Simulation summary

Task: estimate the HISS result for a Ga vacancy near the interface of Si3N4 on the polar faces of Al0.25Ga0.75N (Al0.25Ga0.75N side of interface 1 with Si3N4 (Al0.25Ga0.75N(0001), metal polarity), distance 3.2 Å) (remark: one site in one model; shallow levels aren't counted; the defect moves or rebonds away from this site; a broken-symmetry spin state).
Answer: thermodynamically stable charge state for E_F at the Al0.25Ga0.75N valence band maximum 4 e and thermodynamically stable charge state at E_F = E_CBM in Al0.25Ga0.75N -3 e

Task: estimate the HSE06 hybrid DFT result for an N vacancy plus F close to the interface between Al2O3 and the (0001) face of Al0.25Ga0.75N (Ga-face Al0.25Ga0.75N(0001)/Al2O3, interface no. 1, 4.0 Å on the Al0.25Ga0.75N side) (remark: one site in one model; shallow levels aren't counted).
Answer: thermodynamically stable charge state for E_F at the Al0.25Ga0.75N valence band maximum 2 e and thermodynamically stable charge state at E_F = E_CBM in Al0.25Ga0.75N 0.00 e

Task: estimate the HSE06 hybrid DFT result for a N_3≡Si configuration, Si substituting for the dangling-bond Ga, near the interface of SiO2 on the polar Al0.25Ga0.75N faces (Al0.25Ga0.75N side of interface 1 with SiO2 (Al0.25Ga0.75N(0001), metal polarity), distance 0.5 Å) (remark: one site in one model; shallow levels aren't counted; a nearby site is lower; a lower state of another sort isn't counted; the carrier is trapped on other atoms nearby).
Answer: thermodynamically stable charge state for E_F at the Al0.25Ga0.75N valence band maximum 2 e and thermodynamically stable charge state at E_F = E_CBM in Al0.25Ga0.75N -1 e